hydroxylated wurtzite ZnO(0001) surface with 5.6 OH per nm² in bridge sites, surface Zn atom (bonded to 3 O, and to O of the adsorbate; 1.3 Å below the adsorbate-free surface's top heavy atom) beside intact adsorbed hexafluoroacetylacetone (enol), coverage 0.92 × 10¹⁴ cm⁻² / r2SCAN on r2SCAN+rVV10 geometries (remark: the slab has an unscreened polarization field; a bond of the surface opens) / ground-state QTAIM charge of Zn 1.34 e / Q_Bader of Zn (final state, incl. core-hole charge) 1.93 e
amorphous In-Ga-Zn oxide (In:Ga:Zn = 2:1:1), hydroxyl's O at interstitial H (charge +1) / r2SCAN with half a core hole (remark: such values missed their lab check; a learned potential made the glass; some sites aren't minima in HSE06; some sites include a lasting rearrangement of the glass) / site-averaged oxygen K-edge X-ray absorption centroid shift (33 sites, each referenced to the same atom without the defect) 1.42 eV / defect-induced shift of the O K-edge XAS centroid for the same atom (lowest of 33 sites) 0.98 eV / O K-edge XAS center-of-mass shift relative to the same atom with no defect (top of the range over 33 sites) 1.77 eV / 1σ spread in the O K-edge centroid shift across 33 sites 0.20 eV / shift in the centre of gravity of the O K-edge absorption with respect to the same atom in the absence of the defect, mean across the 7 sites with 2 In and 1 Zn bonded neighbours 1.50 eV / per-atom defect-induced shift of the O K-edge centroid, averaged over the 8 O sites coordinated by 3 In 1.39 eV
In-Zn-O in the amorphous phase (In:Zn at. ratio 1:5), Zn atom (bonded to 4 O; 2.40 Å from the defect) at interstitial H (charge +1; as a hydroxyl; nearest metals Zn at 2.3 Å, Zn at 2.4 Å, Zn at 2.6 Å, Zn at 2.7 Å and Zn at 2.8 Å) / LAK on r2SCAN geometries (remark: such values missed their lab check; a learned potential made the glass; includes a lasting rearrangement of the glass) / ⁶⁷Zn NMR quadrupolar coupling parameter C_Q -20.1 MHz
reaction CO* → C* + O* on Si-terminated NbSi2(10-12) precovered with 11.7 O per nm², 1.53 nm² surface supercell / rev-vdW-DF2 (remark: this method missed its lab check on clean surfaces' barriers; the surface itself rearranges; the layer has a lower arrangement that the search missed; may include a further rebuilding of the surface) / reverse activation barrier from the separately adsorbed products 1.19 eV
4H-SiC, Ga_Si–Hᵢ, 4H polytype, charge -1, spin 1/2, on the quasi-cubic site of Si, about Cs symmetry, nucleus: Ga with 4 C at 1.99 to 2.01 Å, part of the defect, 2.42 Å from the atom with the most spin / DD-PBE0 on HSE06 geometries (remark: this charge is never the stable one; the isotropic part lacks core polarization) / isotropic hf interaction constant a of ⁶⁹Ga 75.0 MHz / ⁶⁹Ga anisotropic hyperfine parameter b (A∥ = a + 2b) 3.93 MHz
the aqueous cleavage of the Si-O bond of SiF3-OGe(OH)3 (a cluster model of SiGe's oxide) by H3PO4, 3 further explicit waters, etchant at 1 mol/L, associative path / PBE0-D3(BJ)/SMD//B3LYP-D4 (remark: this method missed its lab check) / overall free-energy barrier ΔG‡ (25 °C, largest climb from the reactants or any earlier minimum) 41.0 kJ/mol / log10 of the Eyring rate constant per bond (s⁻¹) at 25 °C and 1 M etchant 5.6
MoI₄ adsorbate on tetragonal MoSi₂(112) (Si termination) precovered with N(CH₃)₂ at 4.0 nm⁻², 1.24 nm² surface supercell / rev-vdW-DF2 (remark: this method missed its lab check on clean surfaces; it may split as it lands; an adsorbed state may be short-lived; it binds differently on the clean surface) / ΔE_ads relative to the clean surface (positive = weaker adsorption) 2.83 eV
Ga-Zn-O in the amorphous phase (Ga:Zn at. ratio 1:1), O atom (bonded to 3 Ga at 1.89 to 1.92 Å), quenched sample no. 3, free of defects / r2SCAN with semicore states (remark: such values missed their lab check; a learned potential made the glass) / C_Q(¹⁷O) 5.85 MHz